DFT results

K₂Ta₃Cl₉ (C2/m)
functional: r2SCAN+rVV10
ΔHf: -1.8 eV atom⁻¹

CaCoIrSi₂ (I4̄m2)
functional: r²SCAN
ΔHf: -0.8 eV atom⁻¹

TlZrH₂Cl₈ (C2/m)
functional: r2SCAN+rVV10
ΔHf: -1.3 eV atom⁻¹

Sc₂S₃ (Pnma)
functional: r²SCAN
ΔHf: -2.1 eV atom⁻¹
expt.: Sc2S3 (Fddd): formation enthalpy = -1171.5 kJ/mol (298 K)

C₂₀H₁₅NO (P1̄)
functional: r2SCAN+rVV10
ΔHf: 0.0 eV atom⁻¹

hcp Xe (P63/mmc)
functional: r2SCAN+rVV10
ΔHf: -0.2 eV atom⁻¹

Y₂RuB₁₀ (Pbam)
functional: r²SCAN
ΔHf: -0.6 eV atom⁻¹

Li₂CrUS₄ (P2/m)
functional: r²SCAN
ΔHf: -1.5 eV atom⁻¹

Tl2Ni3F8 (C2/m)
functional: r2SCAN+U
ΔHf: -2.2 eV atom⁻¹

Tl3PaGe2Te6 (C2/m)
functional: r2SCAN+rVV10
ΔHf: -0.4 eV atom⁻¹

Zr₃Co₈Al (P3m1)
functional: r²SCAN
ΔHf: -0.2 eV atom⁻¹

Mg4SnBiN (Cmcm)
functional: r²SCAN
ΔHf: -0.4 eV atom⁻¹